formula & space group & method & remark & result \\
\hline
cubic MnNiRuSi (manganese nickel ruthenium silicide) & F4̄3m & DFT (r2SCAN) & - & perceptual lightness L* 76; redness (a*) -1; yellowness (b*) 5; chroma C* 5 \\
monoclinic Sr₂Al₂GeO₇ & P2₁ & DFT (r2SCAN) & - & K0 100 GPa \\
monoclinic KAgPu₂Cl₈ (potassium silver plutonium chloride) & P2/m & r2SCAN+U & - & average Bader volume of K 21.0 Å3; average Bader volume of Ag 20.8 Å3; average Bader volume of Pu 21.1 Å3; average Bader volume of Cl 34.5 Å3 \\
monoclinic LiSiF₅ & C2/c & DFT (r2SCAN) & - & lithium electric field gradient (Vzz) 0.052 ×10²¹ V/m²; asymmetry parameter of the electric field gradient at Li 0.20; unsigned quadrupole coupling constant (QCC) of Li 0.050 MHz; highest-frequency Li NQR line 0.025 MHz; silicon electric field gradient (Vzz) 5.81 ×10²¹ V/m²; asymmetry parameter of the electric field gradient at Si 0.14 \\
Ca2YGa8 & Immm & DFT (r2SCAN) & - & plasma frequency ωp 4.30 eV; vF,rms 7.33 ×10⁵ m/s; figure of merit ρ0λ 21.0 ×10⁻¹⁶ Ω m²; ωp,min 1.97 eV; maximum plasma frequency 5.12 eV; electrical resistivity times electron mean free path (ρ·λ) for transport along the best axis 14.6 ×10⁻¹⁶ Ω m² \\
monoclinic KVBrCl₄ & C2/m & r2SCAN+U+rVV10 shifted to the HSE06 gap & - & calculated energy difference ΔE (absorption onset minus band gap) 0.17 eV; photon energy hν at the 10 per micron onset of direct absorption 3.14 eV; absorption coefficient at 589 nm from direct transitions 0.00 per μm; ideal solar cell efficiency η (thickness L = 0.5 μm, direct absorption) 12.6 % \\
orthorhombic Cu₄O(PO₄)₂ & Pnma & DFT (r2SCAN) & - & elastic stiffness C11 328 GPa; elastic stiffness C12 77.1 GPa; elastic stiffness C13 69.2 GPa; elastic stiffness C22 154 GPa; elastic stiffness C23 80.8 GPa; elastic stiffness C33 119 GPa \\
tetragonal YCoIrB₂ (yttrium cobalt iridium boride) & I4̄m2 & DFT (r2SCAN) & - & Re εr at 633 nm wavelength 3.8; imaginary relative permittivity (2nk) at 633 nm 13 \\
hexagonal Pd₆Sn₂Sb (palladium tin antimonide) & P6̄2m & DFT (r2SCAN) & metallic, and in good metals electrons carry most of the heat & Pugh's ratio B/G 3.87; longitudinal speed of sound 4.17 km/s; shear-wave speed cs 1.83 km/s; mean sound velocity vm 2.06 km/s; T_Debye 238 K; minimum lattice thermal conductivity κ_min 0.65 W/(m·K) \\
orthorhombic Sc₄CSe₃ & Cmmm & DFT (r2SCAN) & - & shear modulus G 67.6 GPa; modulus of elasticity 165 GPa; Poisson ratio (ν) 0.22; density 4.82 g/cm3; bulk modulus 99.1 GPa; universal anisotropy factor AU 0.16 \\
tetragonal Rh-Pd-Cu compound RhPdCu & P4/nmm & DFT (r2SCAN) & - & σ_abs/V for a small spherical nanoparticle in water at λ = 400–700 nm 13 μm²/μm³; σ_abs/V for a small spherical nanoparticle in water at λ = 700–1350 nm 2.6 μm²/μm³ \\
monoclinic Ag₂GeTe₃ & Cc & r2SCAN+rVV10 & - & elastic stiffness C46 -4.6 GPa \\
Ca2Fe3O8 & P-1 & r2SCAN+U & - & average Bader volume of Ca 12.2 Å3; average Bader volume of Fe 7.0 Å3; average Bader volume of O 13.6 Å3 \\
monoclinic Sc-Mg-Ga compound Sc₃Mg₂Ga₄ & C2/m & DFT (r2SCAN) & - & σ_abs/V for a small spherical nanoparticle in water at λ = 400–700 nm 14 μm²/μm³; σ_abs/V for a small spherical nanoparticle in water at λ = 700–1350 nm 5.6 μm²/μm³ \\
monoclinic Ca₂FeSi₂ (calcium iron silicide) & C2/m & DFT (r2SCAN) & - & elastic stiffness C46 5.0 GPa \\
hexagonal Ni₆Ge₂Sb & P6̄2m & DFT (r2SCAN) & - & plasma frequency ωp 4.04 eV; vF,rms 4.97 ×10⁵ m/s; figure of merit ρ0λ 15.7 ×10⁻¹⁶ Ω m²; ωp,min 3.92 eV; maximum plasma frequency 4.26 eV; electrical resistivity times electron mean free path (ρ·λ) for transport along the best axis 13.6 ×10⁻¹⁶ Ω m² \\
monoclinic NaCeIn₂Cl₆ (sodium cerium indium chloride) & C2/m & r2SCAN+U & - & VB1–VB2 splitting in the spin channel of the VBM 1.00 eV; energy distance to the opposite-spin VBM 1.01 eV \\
monoclinic TiCoSi (titanium cobalt silicide) & P2₁/m & DFT (r2SCAN) & - & Ti 3d electron count per atom (filled states) 3.0; centroid of the occupied Ti 3d PDOS (EF = 0) -2.12 eV; Co 3d electron count per atom (filled states) 8.0; centroid of the occupied Co 3d PDOS (EF = 0) -2.15 eV; Si 3p electron count per atom (filled states) 3.2; centroid of the occupied Si 3p PDOS (EF = 0) -3.67 eV \\
monoclinic Rb₂Se₂O₇ & C2/c & DFT (r2SCAN) & - & effective mass of electrons 0.76 m0 \\
cubic Rb₂KIrF₆ (rubidium potassium iridium fluoride) & Fm3̄m & hybrid DFT (HSE06) & - & calculated smallest valence-to-conduction band separation at the same k-point 4.79 eV; calculated band gap in the presence of spin-orbit coupling 4.28 eV; calculated direct band gap with SOC 4.37 eV \\
U2Ru2Sn & P4/mbm & DFT (r2SCAN) & - & U-site μ_spin magnitude (incl. SOC) 1.39 μ_B; Ru-site μ_spin magnitude (incl. SOC) 0.33 μ_B; total spin mag. moment incl. SO coupling 2.82 μB per formula unit \\
monoclinic Ag₃MnO₄ (silver manganese oxide) & C2/m & r2SCAN+U & - & electronic density of states at the Fermi level N(EF) 0.27 per eV per atom \\
monoclinic RaSr₂OsO₆(O₂) & P2/m & DFT (r2SCAN) & - & V/N 14.1 A^3/atom \\
tetragonal CaRuGe (calcium ruthenium germanide) & P4/nmm & DFT (r2SCAN) & - & unsigned quadrupole coupling constant (QCC) of Ru 89.5 MHz; highest-frequency Ru NQR line 26.9 MHz; germanium electric field gradient (Vzz) 0.87 ×10²¹ V/m²; asymmetry parameter of the electric field gradient at Ge 0.00; unsigned quadrupole coupling constant (QCC) of Ge 4.13 MHz; highest-frequency Ge NQR line 0.689 MHz \\